Compound & Case & Theory & Remark & Relative TS energy (reference: neutral dangling bond alone + H2 gas + hole at Ev of GaN) [eV] \\
\hline
an N dangling bond (backed by three Ga) near the interface of HfO2 on GaN(0001) & 1.2 Å into the GaN from interface 2, the N face, (000-1), of GaN against HfO2, total charge +1, reaction: among the atoms of N-H + H on an anion, a step that breaks N-H and O-H and forms N-H and O-H & r²SCAN & one path at one site in one model; a more direct path may be much lower; not checked against measurements & -1.93 \\